Computed values

MgZn₄Se₅ (space group I4̄m2, tetragonal) (keeping the MgZn₄S₅ lattice) was studied in r2SCAN, where its min. optical phonon freq. at Γ (imag. as negative) equals 32.35 cm⁻¹, its orientationally averaged electronic relative permittivity εr,∞ equals 5.875, its long-wavelength index of refraction (isotropic average) equals 2.424 and its optical anisotropy Δn (ne − no) equals -0.024.

SiF₄ (space group I4̄3m, cubic) (at p = 4 GPa) was studied in r²SCAN+D3(BJ), where its min. optical phonon freq. at Γ (imag. as negative) equals 191.1 cm⁻¹.